Calculated properties

When atomic H adsorbed on amorphous SiO2 with 2.1 OSiMe3 and 2.1 OH per nm² (coverage 0.69 per nm²) is calculated with HSE06-D3//r2SCAN+rVV10 (remark: not checked against measurements; one small patch, and a learned potential made the glass; the surface is metastable, as it has a lower form; at best metastable, as a reacted form is lower in r2SCAN+rVV10), the E_ads (negative for stable adsorption) is -0.04 eV and the adsorption energy referenced to half a gas-phase H₂ molecule is 2.22 eV.